Computed values

We ran GGA-PBEsol on GaHgAsS (space group R3m, No. 160) and found that its wavenumber of the lowest-lying optical phonon at the Brillouin zone centre (negative if imaginary) is 34.16 cm^-1, its average κ_L at 300 K is 3.869 W m⁻¹ K⁻¹, its phonon thermal conductivity perpendicular to the c-axis at 300 K is 4.494 W m⁻¹ K⁻¹ and its directionally averaged lattice thermal conductivity at 300 K without isotope scattering is 3.898 W m⁻¹ K⁻¹.
When HfSi₂GeO₈ (space group Cmm2, No. 35) is calculated with GGA-PBEsol, the volume is 9.3 Å3/atom.